| formula | symmetry | case | functional | remark | result |
|---|---|---|---|---|---|
| Zr6Pd7Al16 | Fm-3m | - | r²SCAN+rVV10 | - | formation energy -0.80 eV per atom |
| LaHBr2 | P63/mmc | - | rev-vdW-DF2 | - | volume 25.2 Å³ per atom |
| LuCuO3 | Pnma | (301) slab | DFT (r2SCAN) | may be polar | surface energy 1.38 J/m² |
| Ba3Ga2O6 | C2/c | - | DFT (r2SCAN) | - | shear modulus 37 GPa; Young's modulus 95 GPa |
| VMo3O6 | R3 | neutral Va(O) | r²SCAN+U | - | change of the net moment by a vacancy 0.00 μB |
| La2Zn5Al | Cmcm | (150) slab | r²SCAN+rVV10 | - | surface energy 1.26 J/m² |
| ErCu3Se3 | P-31m | - | hybrid DFT (HSE06) | 4f levels left out | calculated least direct gap 2.01 eV |
| Ti4MoTe4 | I4/m | - | DFT (r2SCAN) | - | bulk modulus 43 GPa |
| Hf2S3 | C2/m | (001) slab | DFT (r2SCAN) | - | work function 3.14 eV |
| Ga2BiSb | I-42d | - | DFT (r2SCAN) | - | volume 30.4 Å³ per atom |
| LiAg7Mg16Ga8Te32 | I-42m | - | HSEsol | - | formation energy -0.70 eV per atom |
| Cd4TeSe2S | I-42m | - | the study of doping limits (r²SCAN, against HSE06's band edges) | - | n-type doping limit below the conduction-band bottom -0.89 eV; p-type doping limit above the valence-band top -0.07 eV |
| HfNbB4 | Immm | (102) slab | r²SCAN+rVV10 | - | surface energy 2.84 J/m² |
| BaCuSi | P213 | - | DFT (r2SCAN) | - | shear modulus 26 GPa; Young's modulus 67 GPa |
| TiMoB | Cmcm | (111) surface, slab: large | RPBE | - | adsorption energy of H by RPBE -0.87 eV |
| Ag2MgGeTe4 | I-42m | - | DFT (r2SCAN) | - | energy of the cheapest swap of two unlike atoms 0.07 eV |